the product complex of the gas-phase protolysis RhCp(CO)2 + CH3SH → Rh(CH3S)(CO)2 + CpH, singlet by PBE0-D3(BJ)//ωB97X-D3(BJ) (remark: not checked against measurements) → enthalpy relative to the separated reactants at 298 K 11.7 kJ mol⁻¹
the product complex of the gas-phase ligand exchange TiCpCl3 + Zn(C2H5)2 → Ti(C2H5)CpCl2 + Zn(C2H5)Cl, singlet by ωB97M-V//ωB97X-D3(BJ) (remark: not checked against measurements) → enthalpy relative to the separated reactants at 298 K -62.9 kJ mol⁻¹
reactant complex of the gas-phase insertion MoCp2Cl2 + SiCl2 → Mo(SiCl3)Cp2Cl, spin-zero state by PW6B95-D3(BJ)//ωB97X-D3(BJ) (remark: not checked against measurements) → enthalpy relative to the separated reactants at 298 K -91.2 kJ mol⁻¹
pre-reaction complex of the gas-phase insertion TiBr$_4$ + SiHCl → Ti(SiHBrCl)Br$_3$, spin-zero state by r²SCAN-D4//ωB97X-D3(BJ) (remark: not checked against measurements) → enthalpy relative to the separated reactants at 298 K -72.3 kJ mol⁻¹
product complex of the gas-phase protolysis Ti(N(CH3)2)3Cp + HI → Ti(N(CH3)2)3I + CpH, spin-zero state by r²SCAN-D4//ωB97X-D3(BJ) (remark: not checked against measurements) → enthalpy relative to the separated reactants at 298 K -68.2 kJ mol⁻¹
reactant complex of the gas-phase ligand exchange Rh(EtCp)(chd) + Al(CH3)3 → Rh(CH3)(chd) + Al(EtCp)(CH3)2, singlet; chd: 1,3-cyclohexadiene by r²SCAN-D4//ωB97X-D3(BJ) (remark: not checked against measurements) → enthalpy relative to the separated reactants at 298 K -24.1 kJ mol⁻¹
intermediate of the gas-phase ligand exchange AlH(CH3)2 + Al(N(CH3)2)3 → Al(N(CH3)2)(CH3)2 + AlH(N(CH3)2)2, S = 0, new bonds formed and old bonds not yet broken by PBE0-D3(BJ)//ωB97X-D3(BJ) (remark: not checked against measurements) → enthalpy relative to the separated reactants at 298 K -177.9 kJ mol⁻¹
reactant complex (RC) of the gas-phase OAT reaction RuCl2(CO)2 + N2O → RuOCl2(CO)2 + N2, spin multiplicity 1 by ωB97M-V//ωB97X-D3(BJ) (remark: not checked against measurements) → enthalpy relative to the separated reactants at 298 K -53.9 kJ mol⁻¹
product complex of the gas-phase protolysis MnCp2 + CH3SH → Mn(CH3S)Cp + CpH, sextet by r²SCAN-D4//ωB97X-D3(BJ) (remark: not checked against measurements; a ground state's spin is unsure) → enthalpy relative to the separated reactants at 298 K -17.6 kJ mol⁻¹
reactant complex (RC) of NiCl2 + (CH3)2NNH2 → Ni(CH3N(CH3)NH)Cl + HCl, a gas-phase protolysis, triplet spin state by ωB97M-V//ωB97X-D3(BJ) (remark: not checked against measurements) → enthalpy relative to the separated reactants at 298 K -136.3 kJ mol⁻¹
the reactant complex of the gas-phase ligand exchange W((CH3)3CN)2(N(CH3)2)2 + SiH2Cl2 → W((CH3)3CN)2(N(CH3)2)Cl + SiH2ClN(CH3)2, singlet by ωB97M-V//ωB97X-D3(BJ) (remark: not checked against measurements) → enthalpy relative to the separated reactants at 298 K -24.3 kJ mol⁻¹
an intermediate of the gas-phase ligand exchange Hf(N(CH3)2)3Cp + AlH3 → HfH(N(CH3)2)3 + AlH2Cp, singlet, with both the old and the new bonds by r²SCAN-D4//ωB97X-D3(BJ) (remark: not checked against measurements) → enthalpy relative to the separated reactants at 298 K -38.8 kJ mol⁻¹
the product complex of the gas-phase protolysis Ir(cod)Cp + HI → Ir(cod)I + CpH, singlet; cod: 1,5-cyclooctadiene by r²SCAN-D4//ωB97X-D3(BJ) (remark: not checked against measurements) → enthalpy relative to the separated reactants at 298 K -48.7 kJ mol⁻¹
complex of Re(C$_2$H$_5$)F$_5$ with Zn(C$_2$H$_5$)F formed when ReF$_6$ and Zn(C$_2$H$_5$)$_2$ exchange ligands in the gas phase, spin multiplicity 2 by PW6B95-D3(BJ)//ωB97X-D3(BJ) (remark: not checked against measurements; strong spin-orbit coupling is left out) → enthalpy relative to the separated reactants at 298 K -151.7 kJ mol⁻¹
reactant complex (RC) of the protolysis HfCl$_4$(g) + PH$_3$(g) → Hf(PH$_2$)Cl$_3$(g) + HCl(g), spin-zero state by r²SCAN-D4//ωB97X-D3(BJ) (remark: not checked against measurements) → enthalpy relative to the separated reactants at 298 K -39.5 kJ mol⁻¹
precursor complex in the gas-phase ligand metathesis of Ta(CH$_3$)F$_4$ with Al(CH$_3$)$_3$ giving Ta(CH$_3$)$_2$F$_3$ and Al(CH$_3$)$_2$F, spin-zero state by PBE0-D3(BJ)//ωB97X-D3(BJ) (remark: not checked against measurements) → enthalpy relative to the separated reactants at 298 K -40.1 kJ mol⁻¹
the product complex of the gas-phase ligand exchange RuH(O)F3 + BH3 → RuH2(O)F2 + BH2F, singlet by PBE0-D3(BJ)//ωB97X-D3(BJ) (remark: not checked against measurements; a species has a lower, rearranged form) → enthalpy relative to the separated reactants at 298 K -203.8 kJ mol⁻¹
the product complex of the gas-phase ligand exchange Cu(P(CH3)3)(acac) + Al(CH3)3 → Cu(P(CH3)3)(CH3) + Al(acac)(CH3)2, singlet; acac: acetylacetonate by r²SCAN-D4//ωB97X-D3(BJ) (remark: not checked against measurements) → enthalpy relative to the separated reactants at 298 K -144.9 kJ mol⁻¹
the reactant complex of the gas-phase protolysis Ti(CH3O)2I2 + CH3OH → Ti(CH3O)3I + HI, singlet by ωB97M-V//ωB97X-D3(BJ) (remark: not checked against measurements) → enthalpy relative to the separated reactants at 298 K -59.8 kJ mol⁻¹
reactant complex (RC) of the protolysis Ta(CH$_3$O)Cl$_4$(g) + CH$_3$OH(g) → Ta(CH$_3$O)$_2$Cl$_3$(g) + HCl(g), spin-zero state by PW6B95-D3(BJ)//ωB97X-D3(BJ) (remark: not checked against measurements) → enthalpy relative to the separated reactants at 298 K -88.5 kJ mol⁻¹
intermediate of the gas-phase silylation Ta(N(CH3)2)5 + SiH2Cl2 → Ta(N(CH3)2)4(SiHCl2) + HN(CH3)2, 2S + 1 = 1, sole reacting bonds: old Ta-N, new H-N by r²SCAN-D4//ωB97X-D3(BJ) (remark: not checked against measurements) → enthalpy relative to the separated reactants at 298 K 54.0 kJ mol⁻¹
the reactant complex of the gas-phase ligand exchange TiH3I + AlH3 → TiH4 + AlH2I, singlet by PW6B95-D3(BJ)//ωB97X-D3(BJ) (remark: not checked against measurements) → enthalpy relative to the separated reactants at 298 K -198.0 kJ mol⁻¹
ligand-transfer intermediate in the gas-phase reaction NbI$_5$ + TiCl$_4$ → NbClI$_4$ + TiCl$_3$I, S = 0, new bonds formed and old bonds not yet broken by r²SCAN-D4//ωB97X-D3(BJ) (remark: not checked against measurements) → enthalpy relative to the separated reactants at 298 K 0.3 kJ mol⁻¹
reactant complex (RC) of the protolysis SnCl$_2$(g) + CH$_3$CH$_2$OH(g) → Sn(CH$_3$CH$_2$O)Cl(g) + HCl(g), spin-zero state by PBE0-D3(BJ)//ωB97X-D3(BJ) (remark: not checked against measurements) → enthalpy relative to the separated reactants at 298 K -74.9 kJ mol⁻¹
reactant complex of the gas-phase ligand exchange Rh(hfac)(CO)2 + AlH(CH3)2 → RhH(CO)2 + Al(hfac)(CH3)2, singlet; hfac: hexafluoroacetylacetonate by ωB97M-V//ωB97X-D3(BJ) (remark: not checked against measurements) → enthalpy relative to the separated reactants at 298 K -82.9 kJ mol⁻¹
reactant complex of the gas-phase protolysis Sc(Me-amd)3 + N2H4 → Sc(Me-amd)2(NH2NH) + HMe-amd, singlet; HMe-amd: N,N'-dimethylacetamidine, Me-amd: N,N'-dimethylacetamidinate by r²SCAN-D4//ωB97X-D3(BJ) (remark: not checked against measurements) → enthalpy relative to the separated reactants at 298 K -60.3 kJ mol⁻¹
post-reaction complex of the gas-phase protolysis WBr5 + HN(CH3)2 → W(N(CH3)2)Br4 + HBr, spin multiplicity 2 by ωB97M-V//ωB97X-D3(BJ) (remark: not checked against measurements; strong spin-orbit coupling is left out) → enthalpy relative to the separated reactants at 298 K -30.8 kJ mol⁻¹
complex of BBr(CH$_2$CH$_3$)$_2$ with Zn(C$_2$H$_5$)Br formed when BBr$_2$CH$_2$CH$_3$ and Zn(C$_2$H$_5$)$_2$ exchange ligands in the gas phase, spin-zero state by r²SCAN-D4//ωB97X-D3(BJ) (remark: not checked against measurements) → enthalpy relative to the separated reactants at 298 K -156.3 kJ mol⁻¹
the product complex of the gas-phase ligand exchange RuCl2(CO)3 + Al(CH3)3 → Ru(CH3)Cl(CO)3 + Al(CH3)2Cl, singlet by r²SCAN-D4//ωB97X-D3(BJ) (remark: not checked against measurements) → enthalpy relative to the separated reactants at 298 K -239.4 kJ mol⁻¹
the reactant complex of the gas-phase protolysis AlFI2 + HI → AlI3 + HF, singlet by ωB97M-V//ωB97X-D3(BJ) (remark: not checked against measurements) → enthalpy relative to the separated reactants at 298 K -30.6 kJ mol⁻¹
ligand-transfer intermediate in the gas-phase reaction RhF$_6$ + SiCl$_4$ → RhClF$_5$ + SiCl$_3$F, quartet, reactive bonds: old Rh-F and new Si-F only by PBE0-D3(BJ)//ωB97X-D3(BJ) (remark: not checked against measurements) → enthalpy relative to the separated reactants at 298 K -53.0 kJ mol⁻¹
the reactant complex of the gas-phase protolysis TaCl2F3 + HCl → TaCl3F2 + HF, singlet by PW6B95-D3(BJ)//ωB97X-D3(BJ) (remark: not checked against measurements) → enthalpy relative to the separated reactants at 298 K -20.0 kJ mol⁻¹